Calculated properties

TaNb2W3 [P4/mmm, No. 123] by LDA (remark: doubtful: it includes the strain energy of another functional's geometry) -> energy of formation -0.06 eV/atom
TiMo3 [Immm, No. 71], (010) facet, film 6.6 angstroms in thickness by PET-OMAD-S (machine-learned potential) -> surface energy 2.81 J/m2